ωB97X-D3(BJ) run on gaseous TiCl2(NEtMe)⁺, singlet, rearranged, cation of: dichloro(ethylmethylamido)titanium finished: shortest Ti-Cl distance = 2.142 Å, Ti-N distance = 1.765 Å
ωB97X-D3(BJ) run on gaseous TiCl3(OiPr)⁻, doublet, anion of: trichloro(isopropoxo)titanium finished: shortest Ti-Cl distance (center to ligand) = 2.308 Å, longest Ti-Cl distance (center to ligand) = 2.329 Å, Ti-O distance = 1.818 Å, smallest Cl-Ti-Cl angle = 107 degrees, largest Cl-Ti-Cl angle = 110 degrees, smallest Cl-Ti-O angle = 104 degrees
ωB97X-D3(BJ) run on gaseous TiCl3(StBu), name: (tert-butanethiolato)trichlorotitanium finished: shortest Ti-Cl distance (center to ligand) = 2.163 Å, longest Ti-Cl distance (center to ligand) = 2.180 Å, Ti-S distance = 2.212 Å, smallest Cl-Ti-Cl angle = 110 degrees, largest Cl-Ti-Cl angle = 112 degrees, smallest Cl-Ti-S angle = 103 degrees
PBE0-D3(BJ) run on gaseous TiCl3(SMe) finished: shortest Ti-Cl distance (centre to ligand) = 2.167 Å, longest Ti-Cl distance (centre to ligand) = 2.185 Å, Ti-S distance (centre to ligand) = 2.231 Å, intrinsic atomic orbital charge on the central Ti = 1.13 e, Bader charge on the central Ti = 1.99 e
PBE0-D3(BJ) run on gaseous TiCl3(NMe2) finished: shortest Ti-Cl distance (centre to ligand) = 2.188 Å, longest Ti-Cl distance (centre to ligand) = 2.204 Å, Ti-N distance (centre to ligand) = 1.826 Å, intrinsic atomic orbital charge on the central Ti = 1.23 e, Bader charge on the central Ti = 2.07 e
PBE0-D3(BJ) run on gaseous TiCl3(dmp), dmp: 3-dimethylaminopropyl finished: shortest Ti-Cl distance (centre to ligand) = 2.220 Å, longest Ti-Cl distance (centre to ligand) = 2.237 Å, Ti-C distance (centre to ligand) = 2.091 Å, Ti-N distance (centre to ligand) = 2.310 Å, intrinsic atomic orbital charge on the central Ti = 1.26 e, Bader charge on the central Ti = 2.04 e
ωB97X-D3(BJ) run on gaseous TiCl3(OSiH3)⁺, doublet, cation of: trichloro(siloxo)titanium (remark: the ion is at best metastable) finished: shortest Ti-Cl distance (center to ligand) = 2.125 Å, longest Ti-Cl distance (center to ligand) = 2.266 Å, Ti-O distance = 1.687 Å, smallest Cl-Ti-Cl angle = 72 degrees, largest Cl-Ti-Cl angle = 118 degrees, smallest Cl-Ti-O angle = 113 degrees
ωB97X-D3(BJ) run on gaseous TiCl3(OEt)⁺, doublet, cation of: trichloro(ethoxo)titanium (remark: the ion is at best metastable) finished: shortest Ti-Cl distance (center to ligand) = 2.118 Å, longest Ti-Cl distance (center to ligand) = 2.125 Å, Ti-O distance = 1.966 Å, Cl-Ti-Cl angle = 113 degrees, smallest Cl-Ti-O angle = 105 degrees, largest Cl-Ti-O angle = 109 degrees
ωB97X-D3(BJ) run on gaseous TiCl4(SMe2)⁻, doublet, anion of: tetrachloro(dimethyl sulfide)titanium finished: shortest Ti-Cl distance (center to ligand) = 2.311 Å, longest Ti-Cl distance (center to ligand) = 2.317 Å, Ti-S distance = 2.672 Å, smallest Cl-Ti-Cl angle = 96 degrees, largest Cl-Ti-Cl angle = 126 degrees, smallest Cl-Ti-S angle = 79 degrees
ωB97X-D3(BJ) run on gaseous TiCl3(NHtBu), name: (tert-butylamido)trichlorotitanium finished: shortest Ti-Cl distance (center to ligand) = 2.183 Å, longest Ti-Cl distance (center to ligand) = 2.197 Å, Ti-N distance = 1.819 Å, smallest Cl-Ti-Cl angle = 110 degrees, largest Cl-Ti-Cl angle = 111 degrees, smallest Cl-Ti-N angle = 105 degrees
ωB97X-D3(BJ) run on gaseous TiCl3(OiPr)⁺, doublet, cation of: trichloro(isopropoxo)titanium (remark: the ion is at best metastable) finished: shortest Ti-Cl distance (center to ligand) = 2.123 Å, longest Ti-Cl distance (center to ligand) = 2.136 Å, Ti-O distance = 1.922 Å, smallest Cl-Ti-Cl angle = 112 degrees, largest Cl-Ti-Cl angle = 113 degrees, smallest Cl-Ti-O angle = 104 degrees
PBE0-D3(BJ) run on gaseous TiCl4(thf), thf: tetrahydrofuran finished: shortest Ti-Cl distance (centre to ligand) = 2.194 Å, longest Ti-Cl distance (centre to ligand) = 2.218 Å, Ti-O distance (centre to ligand) = 2.215 Å, intrinsic atomic orbital charge on the central Ti = 1.22 e, Bader charge on the central Ti = 2.13 e
ωB97X-D3(BJ) run on gaseous TiCl3(OMe)⁻, doublet, anion of: trichloro(methoxo)titanium finished: shortest Ti-Cl distance (center to ligand) = 2.308 Å, longest Ti-Cl distance (center to ligand) = 2.323 Å, Ti-O distance = 1.825 Å, smallest Cl-Ti-Cl angle = 108 degrees, largest Cl-Ti-Cl angle = 111 degrees, smallest Cl-Ti-O angle = 104 degrees
ωB97X-D3(BJ) run on gaseous TiCl3(OH)⁺, doublet, cation of: trichloro(hydroxo)titanium finished: shortest Ti-Cl distance (center to ligand) = 2.113 Å, longest Ti-Cl distance (center to ligand) = 2.256 Å, Ti-O distance = 1.703 Å, smallest Cl-Ti-Cl angle = 72 degrees, largest Cl-Ti-Cl angle = 116 degrees, Cl-Ti-O angle = 115 degrees
ωB97X-D3(BJ) run on gaseous TiCl3(OAc)⁻, doublet, anion of: (acetato)trichlorotitanium finished: shortest Ti-Cl distance (center to ligand) = 2.296 Å, longest Ti-Cl distance (center to ligand) = 2.309 Å, shortest Ti-O distance (center to ligand) = 2.064 Å, longest Ti-O distance (center to ligand) = 2.234 Å, smallest Cl-Ti-Cl angle = 105 degrees, largest Cl-Ti-Cl angle = 111 degrees